DFT results

formula, symmetry, functional, percent change of axes for 1 percent of volume (a), percent change of axes for 1 percent of volume (b), percent change of axes for 1 percent of volume (c)
monoclinic InO9V3, C2/c, r²SCAN, 0.44, 0.13, 0.47